First-principles data

formula	system	method	remark	transition level above valence band of amorphous Al2O3 (0/-1) [eV]	transition level below conduction band of amorphous Al2O3 (0/-1) [eV]	transition level above valence band of amorphous SiO2 (0/-1) [eV]	transition level below conduction band of amorphous SiO2 (0/-1) [eV]
interstitial O near the interface of amorphous Al2O3 on amorphous SiO2	3.4 Å into the amorphous Al2O3 from interface 1, bonded to 1 O + 1 Si at charge +1, bonded to 2 Si at charge -2	HSE06	one site in one model; a metastable level; the defect moves or rebonds away from this site; its depth differs with its charge; this method missed its lab check	2.87	2.57	3.39	4.08